Simulation summary

In₃AlP₂Sb₂ (Pmm2)
functional: PET-OMat-S+D3(BJ) (machine-learned potential)
bulk modulus: 54 GPa

MgZnHg₂S₄ (I4̄2m)
functional: HISS
bulk modulus: 68 GPa

Hf₄PbGe (I422)
functional: HSE06
bulk modulus: 127 GPa

Ga₂AlBAs₄ (P4̄2m)
functional: LDA
bulk modulus: 87 GPa

Sn₂HgO₂Cl₂ (C2/m)
functional: PBEsol
bulk modulus: 24 GPa

CdZn₃Se₃Te (Cm)
functional: PBEsol
bulk modulus: 55 GPa

LiCaSb (P4/nmm)
functional: PET-MAD-S 1.6 (machine-learned potential)
bulk modulus: 38 GPa

iron germanium sulfide (I4̄2m)
functional: PET-OMat-S (machine-learned potential)
bulk modulus: 34 GPa

WMn₂Si (Fm3̄m)
functional: r²SCAN
bulk modulus: 301 GPa

SrCa2Zn2 (Cmmm)
functional: HISS
bulk modulus: 23 GPa

CsRbNa₂S₂ (P4mm)
functional: PBEsol+D4
bulk modulus: 25 GPa

RbCdIrCl₆ (P312)
functional: PBEsol
bulk modulus: 18 GPa